DFT-r2SCAN predicts that SnO₂ (P42/mnm) doped on the Sn site at an atomic ratio Ti/(Ti + Sn) = 2.08% (5.7×10²⁰ cm⁻³) (without spin-orbit coupling, periodic arrangement of neutral dopant atoms, undoped bulk r2SCAN cell dimensions) (remark: not checked against measurements) has a theoretical band gap of the undoped host of 1.787 eV and a theoretical gap between the doped cell's filled and empty bands (at the sampled k-points) of 1.840 eV.

rev-vdW-DF2//r2SCAN+rVV10 predicts that the reaction Hf(NMe2)4 → Hf(NMe2)3* + NMe2* (Hf(NMe2)4 = tetrakis(dimethylamido)hafnium) at a full inhibitor layer of acetylacetone (enol) (bound by Hacac → C5H7O2* + ½ H2; 2.4 per nm²) on Pt(111) (clean surface) (slab cell with a surface area of 1.67 nm²) (remark: not checked against measurements; other bonds change too; the inhibitors move aside, over an unknown barrier) has a reaction energy (from the separated reactants to the adsorbed products) of -0.03 eV.

transition-state theory on rev-vdW-DF2//r2SCAN+rVV10 predicts that the reaction O-H* + Hf(NMe2)4 → O-Hf(NMe2)3* + HNMe2 (Hf(NMe2)4 = tetrakis(dimethylamido)hafnium) at a full inhibitor layer of aniline (bound by aniline + OH* → C6H6N* + H2O; 4.5 per nm²) on OH-terminated amorphous Al₂O₃ (7.2 OH nm⁻²) (1.11 nm² surface unit cell, gas-phase pressure of 10 Pa) (remark: not checked against measurements; from a constrained structure, not a true saddle; one patch of a glass that a learned potential made; the final products' energy is unknown; the slab has a lower form; with estimated vibrations) has a log10 of the net rate per site in s⁻¹, ignoring competing reactions (150 °C) of -123.0, a log10 of the net rate per site in s⁻¹, ignoring competing reactions (250 °C) of -100.6 and a log10 of the net rate per site in s⁻¹, ignoring competing reactions (350 °C) of -85.3.

r2SCAN on r2SCAN+rVV10 geometries gives the reaction Ta-O + H2O → Ta-OH + H-O of one molecule with one Ta-O bond in amorphous Ta₂O₅ network (one scissile bond of 2.06 Å selected for a low-lying transition state, with 5 O around the target Ta and 2 Ta around the leaving O, whose other bond is at 139° to it) (remark: barely checked against measurements; a learned potential made the glass; other bonds change too; probably about 0.2 eV too low, to judge by coupled cluster on molecules; the search is unsure in glasses with a metal; the attacked bond doesn't fully break) a transition-state energy (relative to the free gas and the empty glass) of -0.17 eV.

transition-state theory on ωB97M-V//PBE0-D3(BJ) predicts that the gas-phase reaction TiCl4 + H2O → TiCl3(OH) + HCl (remark: not checked against measurements; the barrier from the reactants' complex may be much higher) has a log10 of the rate per molecule in s⁻¹ under 100 Pa of the co-reactant (200 °C) of -1.4, a log10 of the rate per molecule in s⁻¹ under 100 Pa of the co-reactant (300 °C) of -0.5 and a log10 of the rate per molecule in s⁻¹ under 100 Pa of the co-reactant (400 °C) of 0.1.

ωB97X-D3(BJ) gives the product complex of the gas-phase reaction Si(OCH3)3(CH2CH2CH3) + Si(OH)(NH2)3 → Si(NH2)3(OSi(OCH3)2(CH2CH2CH3)) + CH3OH (singlet; second reactant: a molecular model of a silanol on nitride; surface modeled: silicon nitride) an entropy at 298 K and 1 bar relative to the separated reactants of -183.6 J/(mol K) and a total Hirshfeld charge on the first reactant's atoms of -0.02 e.

DFT-HSE06 gives the Naᵢ defect in 2H-tungsten(IV) sulfide a distance from the Na atom to its nearest neighbour, S (charge +1) of 2.55 Å.

PBEsol + transition-state theory with r2SCAN vibrations predicts that the Al vacancy on Al-terminated D513 Ni2Al3(10-10) (ideal bulk truncation, energetically most favorable termination) (remark: the same calculation in r2SCAN missed its lab check on pure metals' adatoms) has a log10 of the defect's own diffusion coefficient in cm²/s at 300 °C (along [010]) of -14.7, a log10 of the surface mass-transport diffusivity δD in cm³/s at 100 °C (along [010], stoichiometric crystal) of -41.3, a log10 of the surface mass-transport diffusivity δD in cm³/s at 300 °C (along [010], stoichiometric crystal) of -30.0 and a log10 of the surface mass-transport diffusivity δD in cm³/s at 400 °C (along [010], stoichiometric crystal) of -26.8.

PBEsol + a wind-force scattering model predicts that the jump of one host Mo atom into a neighboring Mo vacancy in Mo3Si in Pm-3n (2.99 Å jump with fractional vector 0.5, 0.25, -0.25) (remark: the same calculation in r2SCAN missed its lab check; its sign is often wrong in transition metals) has an electron-wind coefficient K, the wind's effective charge times the resistivity (negative if pushed along the electron flow) (current along the jump) of -85 μΩ cm.

HSE06 ΔSCF on r2SCAN geometries predicts that a Ga atom (neighbours O at 1.82, 1.87, 2.06 and 2.34 Å; H at 1.55 Å; nearest metal Ga at 2.87 Å; 1.55 Å from the defect) at an O vacancy holding two H (charge 0; as two H on metals; the missing O was bonded to 1 In and 2 Ga; nearest metals Ga at 1.9 Å, Ga at 2.0 Å, In at 2.3 Å, In at 3.2 Å and Ga at 3.2 Å) in non-crystalline In-Ga oxide of metal composition In:Ga = 3:1 (remark: not checked against measurements; a learned potential made the glass) has a core-level Ga 2p binding-energy shift (relative to its element's mean in the defect-free film) of -0.02 eV.

optB88-vdW//rev-vdW-DF2 predicts that adsorbed CH₂CCHCCH₂ on Ni/Si-terminated NiSi(111) (remark: the same calculation in rev-vdW-DF2 missed its lab check) has a formation energy (against CH4(g) and H2(g)) of 4.60 eV.

harmonic transition-state theory on optB88-vdW//rev-vdW-DF2 predicts that the reaction Al(N(CH3)2)2Cl* → Al(N(CH3)2)Cl* + N(CH3)2* on Al-terminated θ-CuAl2(001) (remark: the same calculation in rev-vdW-DF2 missed its lab check on barriers) has a log10 of the forward rate constant in s⁻¹ (200 °C) of 8.5, a log10 of the forward rate constant in s⁻¹ (300 °C) of 9.4, a log10 of the forward rate constant in s⁻¹ (400 °C) of 10.0, a log10 of the backward rate constant in s⁻¹ (300 °C, per site at unit coverages) of 10.2 and a log10 of the reaction probability per collision from the gas (300 °C) of 0.0.